Compound & Space group & Method & Remark & Result \\
\hline
Y$_6$ZnIn & I4/mmm & r²SCAN & metallic, and in good metals electrons carry most of the heat & K/μ 1.57; longitudinal sound velocity 4.26 km s⁻¹; transverse sound velocity 2.50 km s⁻¹; v$_m$ 2.77 km s⁻¹; Debye temperature (Θ$_D$) 268 K; theoretical minimum κ$_L$ 0.54 W/(m K) \\
Li3TeS3Br & R3m & r²SCAN & - & E$_f$ -1.00 eV per atom \\